Crystal & Symmetry & Case & Method & Remark & Result \\
\hline
pristine Cu(111) & - & reaction HfCp(NMe2)3 → Hf(C5H5)(NMe2)2* + NMe2* (HfCp(NMe2)3 = (cyclopentadienyl)tris(dimethylamido)hafnium) at a full inhibitor layer of hexanethiol (bound by HexSH → C6H13S* + ½ H2; 6.1 per nm²), 1.48 nm² cell, gas at 10 Pa & transition-state theory on rev-vdW-DF2//r2SCAN+rVV10 & not checked against measurements; a surface atom is drawn up, over an unknown barrier; from a constrained structure, not a true saddle; its electronic state is in doubt; with estimated vibrations & log10 of the rate constant of the reaction from the adsorbed state in s⁻¹ (250 °C) -27.5 \\
germanium on gallium's site with extra hydrogen near the interface of amorphous SiO2 on amorphous InGaZnO4, model 2 & - & 4.1 Å into the amorphous InGaZnO4 from interface 1 & HSE & one site in one model; not checked against measurements & binding energy (positive if bound) relative to a free H atom (Fermi level at the VBM of amorphous InGaZnO4) 5.20 eV; binding energy (positive if bound) relative to a free H atom (Fermi level at mid-gap of amorphous InGaZnO4) 3.88 eV; binding energy (positive if bound) relative to a free H atom (Fermi level at the CBM of amorphous InGaZnO4) 2.57 eV \\
reaction EtCpH* → (EtCp)* + H* on Ru/Si-terminated CsCl-type RuSi(110) & - & EtCpH: 1-ethylcyclopentadiene & optB88-vdW//rev-vdW-DF2 & the same calculation in rev-vdW-DF2 missed its lab check & activation barrier from the adsorbed reactant 0.89 eV; energy of the transition state relative to the gas-phase reactant -0.45 eV \\
H-loss channel forming SiH(OSiH3)⁻ in DEA to gaseous SiH2(OSiH3) & - & - & B2GP-PLYP-D3(BJ)//ωB97X-D3(BJ) & not checked against measurements & thermochemical threshold energy at 0 K 1.81 eV \\
titanium disilicide & Cmcm & V(Ti) & r2SCAN + defect scattering theory & not checked against measurements & residual resistivity in the dilute limit (averaged over directions) 85.6 μΩ cm per at.%; residual resistivity in the dilute limit (along a) 67.3 μΩ cm per at.%; residual resistivity in the dilute limit (along b) 147 μΩ cm per at.%; residual resistivity in the dilute limit (along c) 43.1 μΩ cm per at.% \\
bare Ir(111) & - & reaction BuSH → C4H9S* + H* (by C-H scission; BuSH = butanethiol), 1.02 nm² cell & r2SCAN+rVV10 & not checked against measurements & reaction energy (from the separated reactants to the adsorbed products, with the surface annealed) -2.02 eV \\
pristine W(110) & - & inhibitor layer of iodoethane (bound by EtI → C2H4* + I* + ½ H2), 1.48 nm² cell, 0.7 molecules per nm² & r2SCAN+rVV10 & the first product reacted further & mean length of the C-W bonds to the surface 2.37 Å; mean Bader charge of a molecule's largest adsorbed fragment -0.89 e; change in the cell's dipole moment from the uninhibited surface (positive if its positive end points outward) 0.46 e Å \\
(0001) face of α-quartz (SiO2), originally adsorbate-free and capped by Si-O-Si bridges, with 4.9 × 10¹⁴ O atoms/cm² each replaced by 2 F & - & removal of one surface atom as SiF4(g), 1.44 nm² cell & HSE06//r2SCAN+rVV10 & not checked against measurements; a rebuilt layer, which a real surface needn't reach; an upper bound & removal energy (at the easiest site found, with any ligands taken from the surface) 5.58 eV \\
dimerized Si(100) (2×1) with a monolayer of H, one on each dimer atom & - & Cl atom (bonded to Nb; Cl-Nb 2.33 Å; one of 4 alike) of intact adsorbed NbCl5, coverage 0.85 per nm² & HSE06 ΔSCF on r2SCAN+rVV10 geometries & not checked against measurements; less sure, as electrons probably drifted into a level that the hole pulls down & core-level Cl 2p3/2 binding-energy shift (relative to Cl bonded to Nb in gaseous NbCl5, 2.27 Å from its heavy neighbour) -2.40 eV \\
low-density amorphous InGaZnO4 (4.75 g/cm³) & - & Ga atom (bonded to 4 O; 2.47 Å from the defect) at interstitial H (charge -1; as a hydroxyl; nearest metals Ga at 2.5 Å, Zn at 2.5 Å, Ga at 2.9 Å, Zn at 2.9 Å and Zn at 3.2 Å) & HSE06 on r2SCAN geometries & such values missed their lab check; a learned potential made the glass; metals trap two of the electrons, and in HSE06 such forms are almost never as stable as charge +1; includes a lasting rearrangement of the glass & quadrupole coupling C_Q of ⁷¹Ga 19.2 MHz \\
H-terminated Si(001)-(2×1) & - & neutral Bi atom on Si's site, 2.36 nm² cell & RPBE//r2SCAN+rVV10 & r2SCAN+rVV10 missed its lab check & segregation energy from the ninth atomic layer to the second atomic layer (negative if favourable) -0.35 eV; segregation energy from the ninth atomic layer to the third atomic layer (between the dimer rows) (negative if favourable) -0.25 eV; segregation energy from the ninth atomic layer to the third atomic layer (under a dimer row) (negative if favourable) 0.06 eV; segregation energy from the ninth atomic layer to the fourth atomic layer (between the dimer rows) (negative if favourable) -0.20 eV; segregation energy from the ninth atomic layer to the fourth atomic layer (under a dimer row) (negative if favourable) 0.15 eV; segregation energy from the ninth atomic layer to the sixth atomic layer (negative if favourable) -0.01 eV \\
gaseous Ru(C6H6)(chd) & - & name: (benzene)(1,3-cyclohexadiene)ruthenium & B2GP-PLYP-D3(BJ)//ωB97X-D3(BJ) & not checked against measurements; more diffuse functions might bind the anion more; the ion is at best metastable & adiabatic electron affinity -0.76 eV; anion vertical detachment energy 0.04 eV \\
amorphous In-Ga-Zn oxide (In:Ga:Zn = 1:1:2) & - & O atom (bonded to 2 Ga and 1 Zn at 1.84 to 2.00 Å) (the higher in coupling of 2 such), defect-free, quenched sample 5 & LAK on r2SCAN geometries & such values missed their lab check; a learned potential made the glass & quadrupole coupling C_Q of ¹⁷O 5.17 MHz \\
gaseous AlCl2(SH)⁻ & - & doublet, anion of: dichloro(sulfanyl)aluminium & ωB97X-D3(BJ) & - & Hirshfeld charge on the Al atom 0.07 e; Hirshfeld charge on each Cl atom -0.37 e; Hirshfeld charge on the sulfanyl ligand -0.34 e; Hirshfeld spin population on the Al atom 0.74; Hirshfeld spin population on each Cl atom 0.08; Hirshfeld spin population on the sulfanyl ligand 0.11 \\
H loss from C2H5* to give C2H4* and H* on the Al-terminated (001) facet of θ-CuAl2 already covered by 10.9 O adatoms per nm² & - & 1.46 nm² cell & harmonic transition-state theory on optB88-vdW//rev-vdW-DF2 & the same calculation in rev-vdW-DF2 missed its lab check on clean surfaces' barriers; the surface itself rearranges; an adsorbed state may be short-lived; the layer has a lower arrangement that the search missed; may include a further rebuilding of the surface & log10 of the forward rate constant in s⁻¹ (200 °C) -0.6; log10 of the forward rate constant in s⁻¹ (300 °C) 1.8; log10 of the forward rate constant in s⁻¹ (400 °C) 3.4 \\
N vacancy in a stack of amorphous HfO2 sandwiched between TaN(001) electrodes & - & in the electrode's outer plane at interface 1, at a site bonded to 1 Hf + 5 Ta, 8.0×10¹³ per cm² & r²SCAN & one site in one model; not checked against measurements & formation energy at the electrode's Fermi level (against N2 molecules) 2.35 eV \\